DFT results

formula; symmetry; case; method; remark; result
β-Si3N4; -; carbon-for-silicon substitution (C_Si), charge -2, C relaxed off the site; DFT-HSE06; -; "on-site force constant of C along the softest direction 22.5 eV/Å²; intermediate principal value of the onsite force-constant tensor Φii of the carbon atom 27.0 eV/Å²; on-site force constant of C along the stiffest direction 34.1 eV/Å²"
zinc-blende GeSi; F-43m; C on Ge's site, ordered model, neutral; DFT-PBEsol; -; on-site IFC of C (isotropic) 12.5 eV/Å²
rock salt MgO; -; carbon-for-magnesium substitution (C_Mg), charge +2, C relaxed off the site; DFT-HSE06; -; "on-site force constant of C along the softest direction 23.6 eV/Å²; intermediate principal value of the onsite force-constant tensor Φii of the carbon atom 72.7 eV/Å²; on-site force constant of C along the stiffest direction 72.7 eV/Å²"
zinc blende GaAs; -; carbon-for-gallium substitution (C_Ga), charge -1; DFT-r2SCAN; -; on-site IFC of C (isotropic) 7.9 eV/Å²
α-Al2O3; R-3c; carbon-for-aluminum substitution (C_Al), charge +1, C relaxed off the site; DFT-PBEsol; -; "on-site force constant of C along the softest direction 19.7 eV/Å²; intermediate principal value of the onsite force-constant tensor Φii of the carbon atom 66.3 eV/Å²; on-site force constant of C along the stiffest direction 66.3 eV/Å²"
zinc blende InAs; F-43m; carbon-for-arsenic substitution (C_As), charge -1; DFT-PBEsol; the host's gap nearly or wholly closes in this functional; on-site IFC of C (isotropic) 11.7 eV/Å²
corundum-type Ga2O3; -; carbon-for-oxygen substitution (C_O), charge +4, C relaxed off the site, like an interstitial beside a vacancy; DFT-HSE06; -; "on-site force constant of C along the softest direction 7.8 eV/Å²; intermediate principal value of the onsite force-constant tensor Φii of the carbon atom 41.0 eV/Å²; on-site force constant of C along the stiffest direction 46.3 eV/Å²"
cubic BAs; F-43m; carbon-for-boron substitution (C_B), charge +1; DFT-HSE06; -; on-site IFC of C (isotropic) 17.7 eV/Å²